K2TaNbO6 in Fm-3m / DFT (LDA) / average electronic part of the relative permittivity: 6.179 / direction-averaged n(0): 2.486 / birefringence n_∥ − n_⊥ relative to the optic axis: 0.000; vs lab value: KTa0.5Nb0.5O3 (alloy): refractive index = 2.275 (film, at 488 nm)
Ba2BiNbO6 in P4/mmm / DFT (r2SCAN) / lattice parameter a: 4.292 Å / lattice constant c: 8.579 Å / ρ: 7.066 g/cm3 / average nearest-neighbor distance: 2.253 Å / smallest first-neighbour distance of niobium: 1.919 Å / distance from niobium to the furthest atom in its first coordination sphere: 2.146 Å